Computed values

With Boltzmann equation in the hybrid HSE06, we obtain for tetragonal hafnium tungsten oxide (HfWO4) (#141) (temperature: 300) (remark: without scattering by spins) a direction-averaged lattice thermal conductivity κ_lat at 300 K from the HSE06 phonon BTE of 16.22 W/(m·K), a LTC in the most thermally resistive direction at 300 K from the phonon Boltzmann equation at the HSE06 level of 15.86 W/(m·K) and a ratio of κL along the most conductive direction to that along the least conductive at 300 K (Boltzmann transport, HSE06) of 1.03. Calculations on tetragonal nickel titanium tungsten oxide (NiTiWO6) (#102) (temperature: 300, grain: 50) with Boltzmann equation in the hybrid HSE06 (remark: without scattering by spins) yield a direction-averaged lattice thermal conductivity κ_lat at 300 K from the HSE06 phonon BTE of 4.68 W/(m·K), a LTC in the most thermally resistive direction at 300 K from the phonon Boltzmann equation at the HSE06 level of 4.20 W/(m·K), a ratio of κL along the most conductive direction to that along the least conductive at 300 K (Boltzmann transport, HSE06) of 1.28 and an average lattice thermal conductivity at 300 K for a grain size of 50 nm (HSE06) of 2.8 W/(m·K). With Boltzmann equation in the hybrid HSE06, we obtain for monoclinic Er2Te4O11 (#15) (temperature: 300) a direction-averaged lattice thermal conductivity κ_lat at 300 K from the HSE06 phonon BTE of 1.92 W/(m·K), a LTC in the most thermally resistive direction at 300 K from the phonon Boltzmann equation at the HSE06 level of 0.92 W/(m·K), a ratio of κL along the most conductive direction to that along the least conductive at 300 K (Boltzmann transport, HSE06) of 3.05, a HSE06 mean relative line width of the phonon modes at 300 K from the Peierls-Boltzmann equation of 2.71 % and a fractional contribution of the wave-like channel to κph at T = 300 K (BTE, HSE06 force constants) of 22.22 %. With Boltzmann equation in the hybrid HSE06+D3, we obtain for monoclinic thorium tritelluride (ThTe3) (#11) (temperature: 300) a direction-averaged lattice thermal conductivity κ_lat at 300 K from the HSE06 phonon BTE of 2.38 W/(m·K), a LTC in the most thermally resistive direction at 300 K from the phonon Boltzmann equation at the HSE06 level of 0.91 W/(m·K), a ratio of κL along the most conductive direction to that along the least conductive at 300 K (Boltzmann transport, HSE06) of 3.50, a HSE06 mean relative line width of the phonon modes at 300 K from the Peierls-Boltzmann equation of 1.20 % and a fractional contribution of the wave-like channel to κph at T = 300 K (BTE, HSE06 force constants) of 2.05 %. Calculations on monoclinic scandium vanadium oxide (ScV3O9) (#11) (temperature: 300) with Boltzmann equation in the hybrid HSE06 yield a direction-averaged lattice thermal conductivity κ_lat at 300 K from the HSE06 phonon BTE of 3.54 W/(m·K), a LTC in the most thermally resistive direction at 300 K from the phonon Boltzmann equation at the HSE06 level of 2.55 W/(m·K), a ratio of κL along the most conductive direction to that along the least conductive at 300 K (Boltzmann transport, HSE06) of 1.64, a HSE06 mean relative line width of the phonon modes at 300 K from the Peierls-Boltzmann equation of 2.35 % and a fractional contribution of the wave-like channel to κph at T = 300 K (BTE, HSE06 force constants) of 15.95 %. Calculations on orthorhombic LiSi2N3 (#36) (temperature: 300) with Boltzmann equation in the hybrid HSE06 yield a direction-averaged lattice thermal conductivity κ_lat at 300 K from the HSE06 phonon BTE of 61.63 W/(m·K), a LTC in the most thermally resistive direction at 300 K from the phonon Boltzmann equation at the HSE06 level of 50.15 W/(m·K), a ratio of κL along the most conductive direction to that along the least conductive at 300 K (Boltzmann transport, HSE06) of 1.37, a HSE06 mean relative line width of the phonon modes at 300 K from the Peierls-Boltzmann equation of 0.39 % and a fractional contribution of the wave-like channel to κph at T = 300 K (BTE, HSE06 force constants) of 0.57 %. With Boltzmann equation in the hybrid HSE06, we obtain for cubic mercury beryllium telluride (Hg3BeTe4) (#215) (temperature: 300) a direction-averaged lattice thermal conductivity κ_lat at 300 K from the HSE06 phonon BTE of 1.45 W/(m·K), a LTC in the most thermally resistive direction at 300 K from the phonon Boltzmann equation at the HSE06 level of 1.45 W/(m·K), a ratio of κL along the most conductive direction to that along the least conductive at 300 K (Boltzmann transport, HSE06) of 1.00, a HSE06 mean relative line width of the phonon modes at 300 K from the Peierls-Boltzmann equation of 4.04 % and a fractional contribution of the wave-like channel to κph at T = 300 K (BTE, HSE06 force constants) of 6.46 %. Calculations on rhombohedral Ti2V(PO4)3 (#161) (temperature: 300) with Boltzmann equation in the hybrid HSE06 (remark: without scattering by spins, k-mesh untested) yield a direction-averaged lattice thermal conductivity κ_lat at 300 K from the HSE06 phonon BTE of 5.45 W/(m·K), a LTC in the most thermally resistive direction at 300 K from the phonon Boltzmann equation at the HSE06 level of 5.04 W/(m·K) and a ratio of κL along the most conductive direction to that along the least conductive at 300 K (Boltzmann transport, HSE06) of 1.12. Calculations on monoclinic Cu2ZnSnTe2Se2 (#5) (temperature: 300) with Boltzmann equation in the hybrid HSE06 yield a direction-averaged lattice thermal conductivity κ_lat at 300 K from the HSE06 phonon BTE of 5.34 W/(m·K), a LTC in the most thermally resistive direction at 300 K from the phonon Boltzmann equation at the HSE06 level of 4.92 W/(m·K), a ratio of κL along the most conductive direction to that along the least conductive at 300 K (Boltzmann transport, HSE06) of 1.15, a HSE06 mean relative line width of the phonon modes at 300 K from the Peierls-Boltzmann equation of 2.12 % and a fractional contribution of the wave-like channel to κph at T = 300 K (BTE, HSE06 force constants) of 1.91 %. Calculations on wurtzite-derived Zn2PN3 (temperature: 300) with Boltzmann equation in the hybrid HSE06 yield a direction-averaged lattice thermal conductivity κ_lat at 300 K from the HSE06 phonon BTE of 29.36 W/(m·K), a LTC in the most thermally resistive direction at 300 K from the phonon Boltzmann equation at the HSE06 level of 26.46 W/(m·K), a ratio of κL along the most conductive direction to that along the least conductive at 300 K (Boltzmann transport, HSE06) of 1.23, a HSE06 mean relative line width of the phonon modes at 300 K from the Peierls-Boltzmann equation of 1.10 % and a fractional contribution of the wave-like channel to κph at T = 300 K (BTE, HSE06 force constants) of 1.00 %. Calculations on In2Te2Se (Cc) (temperature: 300) with Boltzmann equation in the hybrid HSE06 yield a direction-averaged lattice thermal conductivity κ_lat at 300 K from the HSE06 phonon BTE of 1.83 W/(m·K), a LTC in the most thermally resistive direction at 300 K from the phonon Boltzmann equation at the HSE06 level of 1.50 W/(m·K), a ratio of κL along the most conductive direction to that along the least conductive at 300 K (Boltzmann transport, HSE06) of 1.54, a HSE06 mean relative line width of the phonon modes at 300 K from the Peierls-Boltzmann equation of 1.88 % and a fractional contribution of the wave-like channel to κph at T = 300 K (BTE, HSE06 force constants) of 3.51 %. Calculations on NbBO4 (I41/amd) (temperature: 300) with Boltzmann equation in the hybrid HSE06 yield a direction-averaged lattice thermal conductivity κ_lat at 300 K from the HSE06 phonon BTE of 40.62 W/(m·K), a LTC in the most thermally resistive direction at 300 K from the phonon Boltzmann equation at the HSE06 level of 36.07 W/(m·K), a ratio of κL along the most conductive direction to that along the least conductive at 300 K (Boltzmann transport, HSE06) of 1.38, a HSE06 mean relative line width of the phonon modes at 300 K from the Peierls-Boltzmann equation of 0.62 % and a fractional contribution of the wave-like channel to κph at T = 300 K (BTE, HSE06 force constants) of 1.26 %.